{"formula": "indium gallium zinc oxide", "sg": "R3m, no. 160", "case": "point defect Pt_Zn", "xc": "HSE06", "remark": "spin-orbit coupling matters here, and is left out; less sure for a partly filled d or f shell; the host's gap may be too narrow", "transition level ε(3+/2+) measured from the VBM [eV]": 0.32}